* low-cristobalite SiO2(101) (single-silanol coverage: 4.9 nm⁻²), band of the O-H stretch of OH bonded to Si (one mode per cell) at the reacting site before the step Y-O-H* + HfCl4 → Y-O-HfCl3* + HCl (earlier: YCp3 binds at O-H and loses Cp as CpH, then H2O replaces the grafted group's Cp with OH, releasing CpH (twice)), simulation cell of 1.6 nm²: GGA-PBEsol (remark: not checked against measurements; one OH had gained or lost an atom beforehand, which the equation doesn't show; rough, from few k-points) infrared intensity per cell, sum of the two in-plane polarizations 240 km/mol